First-principles data

covellite CuS in P63/mmc, neutral S vacancy, site 4e at 0 0 0.06, S-rich / DFT-r2SCAN / formation energy 1.7 eV
Cu3Mg2SbO6 in R-3c, neutral oxygen-site vacancy (VO), O-rich / DFT-r2SCAN / formation energy 4.2 eV
Zn2SeS in R3m, neutral zinc-site vacancy (VZn), Wyckoff 3a, (x, y, z) = (0, 0, 0), Zn-rich chemical potentials / DFT-r2SCAN / formation energy 3.8 eV
filled skutterudite LaFe4Sb12, neutral iron-site vacancy (VFe), Fe-rich / DFT-r2SCAN / formation energy 1.3 eV
Ba2Y(CO3)2F3 in Pbcn, neutral O vacancy, site 8d at 0.2 0.12 0.86, O-rich / DFT-r2SCAN / formation energy 4.8 eV
Sc2InS in R-3m, neutral scandium-site vacancy (VSc), Sc-rich / DFT-r2SCAN / formation energy 2.2 eV
cubic double perovskite Ba2CaMoO6, neutral barium-site vacancy (VBa), Ba-rich / DFT-r2SCAN / formation energy 8.9 eV
Cr3C2 in Pnma, neutral C vacancy, site 4c at 0.1 0.25 0.29, C-rich / DFT-r2SCAN / formation energy 0.3 eV
paradamite (Zn2(AsO4)(OH)), neutral oxygen-site vacancy (VO), 2i site at (0.24, 0.53, 0.64), O-rich conditions / DFT-r2SCAN / formation energy 2.6 eV
CaNi2P2 in I4/mmm, neutral phosphorus-site vacancy (VP), P-rich / DFT-r2SCAN / formation energy 2.8 eV
CuNbO3 in C2/m, neutral copper-site vacancy (VCu), Wyckoff site 4g, x = 0, y = 0.15, z = 0, copper-rich environment / DFT-r2SCAN / formation energy 0.5 eV
Ca5Ge2N6 in C2/m, neutral germanium-site vacancy (VGe), 4i site at (0.34, 0, 0.92), Ge-rich conditions / DFT-r2SCAN / formation energy 3.9 eV
SrCu2O3 in Cmmm, neutral copper-site vacancy (VCu), Cu-rich / DFT-r2SCAN / formation energy 2.0 eV
Ti7SiN8 in Fm-3m, neutral silicon-site vacancy (VSi), Si-rich / DFT-r2SCAN / formation energy -2.0 eV
Ba3SrNb2O9 in P6_3/m, neutral niobium-site vacancy (VNb), Nb-rich / DFT-r2SCAN / formation energy 13.5 eV
LaCo4B in P6/mmm, neutral cobalt-site vacancy (VCo), Wyckoff 2c, x = 1/3, y = 2/3, z = 0, Co-rich growth / DFT-r2SCAN / formation energy 0.9 eV
LuVO3 perovskite, neutral lutetium-site vacancy (v_Lu), Lu-rich / r2SCAN+U / formation energy 6.9 eV
Li2CdPb in Fm-3m, neutral lead-site vacancy (VPb), Pb-rich / DFT-r2SCAN / formation energy 1.0 eV
alpha-terbium sesquisulfide, neutral sulfur-site vacancy (VS), S-rich growth conditions, 4c site at fractional coordinates (0.27, 0.25, 0.2) / DFT-r2SCAN / formation energy 2.2 eV
InSb2Te4 in R-3m, neutral tellurium-site vacancy (VTe), Te-rich growth conditions, 6c site at fractional coordinates (0, 0, 0.13) / r2SCAN+rVV10 / formation energy 1.2 eV
Mg2GeO4 in Fd-3m, neutral O vacancy, O-rich / DFT-r2SCAN / formation energy 5.0 eV
LiBC (lithium borocarbide) in P6_3/mmc, neutral carbon-site vacancy (VC), C-rich / DFT-r2SCAN / formation energy 4.4 eV
VAl10 in Fd-3m, neutral aluminum-site vacancy (v_Al), lattice site 16d, (x, y, z) = (0.5, 0.5, 0.5), μ_Al at the Al-rich limit / DFT-r2SCAN / formation energy 0.8 eV
Ag6SiO4(SeO4) in I4_1/amd, neutral oxygen-site vacancy (VO), 16h position, fractional coordinates 0, 0.06, 0.43, under oxygen-rich conditions / DFT-r2SCAN / formation energy 0.8 eV